Computed values

triclinic I14K3Ti3 (#2) / r2SCAN+rVV10 (remark: the magnetic order is undecided) / largest atomic moment: 0.90 μB / magnetisation: 0.01 T / lead of parallel spins over the best other order: 0.0 meV per magnetic atom
tetragonal CdEr2Ge2 (#127) / r²SCAN / energy given off on taking up O2: 10.69 eV per molecule / mass that the first step takes up as O2: 5.4 %
cubic CdCs2F6Pd (#225) / r²SCAN / volume: 17.4 Å³/atom
rhombohedral Co15Cu2Y2 (#166) / r²SCAN / largest atomic moment: 1.91 μB / magnetisation: 1.22 T / size of the spin polarisation at Fermi level: 55 %